{"compound": "monoclinic Cu₅CoTi₆(001) surface", "space_group": "C2/m", "system": "film thickness 6.3 Å", "method": "r2SCAN", "computed band gap [eV]": 0.00}
{"compound": "monoclinic TaCs₂F₂Br₄", "space_group": "C2/m", "method": "r²SCAN+rVV10+SOC", "computed band gap [eV]": 0.00}
{"compound": "monoclinic Ga₄InNAs₄(010) surface", "space_group": "Cm", "system": "film thickness 5.9 Å", "method": "HSE06", "computed band gap [eV]": 1.30}
{"compound": "tetragonal Fe₇Si(100) surface", "space_group": "I4/mmm", "system": "film thickness 3.9 Å", "method": "HISS", "computed band gap [eV]": 0.00}